formula; symmetry; method; remark; result
NdAuO3; Pbcm; r2SCAN; 4f levels left out; theoretical bandgap energy 2.3 eV
La3Au2Ga3; Cmcm; r2SCAN; -; cell volume per atom 25 Å3/atom
CaPd₇Sb₂; I4/mmm; r2SCAN; -; "abs(C_Q) for Sb 73.5 MHz; highest-frequency Sb NQR line 22.1 MHz"
Co2PdP; Cmcm; r2SCAN; -; "CIELAB lightness L* 79; colour parameter a* 1; colour coordinate b* 5; CIELAB chroma 5"